DFT results

According to HSE06 (partly with r2SCAN force constants) + T-matrix and Boltzmann transport, iron replacing silicon in 4H-SiC (4H polytype, hexagonal silicon site, q = -1, 5 unpaired spins, without phonon-carrier scattering, defect density 1e20 cm⁻³, orientation-averaged) (remark: the same calculation in r2SCAN missed its lab check on dopants that give free carriers; the defect's scattering is probably a little low; leaves out scattering by the defect's spin or reorientation) has a lattice thermal conductivity at 300 K (free paths limited by boundaries to 20 nm) of 26.1 W/(m K), a lattice thermal conductivity at 300 K (free paths limited by boundaries to 100 nm) of 57.2 W/(m K) and a lattice thermal conductivity at 300 K (free paths limited by boundaries to 1000 nm) of 112 W/(m K).